First-principles data

FeInLa$_4$ (Immm) / r2SCAN meta-GGA / d$_{NN}$(Fe–Fe): 2.32 Å / shortest La–Fe bond length: 2.80 Å / d$_{NN}$(La–La): 3.30 Å / shortest La–In bond length: 3.53 Å
LiNbO$_3$ (lithium metaniobate) (Pnma) / r2SCAN meta-GGA / shortest Nb–O bond length: 1.98 Å / shortest Li–O bond length: 1.99 Å
CoN$_4$SrZr$_2$ (Cmcm) / r2SCAN meta-GGA / shortest Co–N bond length: 1.93 Å / shortest Zr–N bond length: 2.14 Å / shortest Sr–N bond length: 2.56 Å
O$_9$Re$_2$Sm$_3$ (P$\bar{1}$) / r2SCAN meta-GGA / shortest Re–O bond length: 1.87 Å / shortest Sm–O bond length: 2.31 Å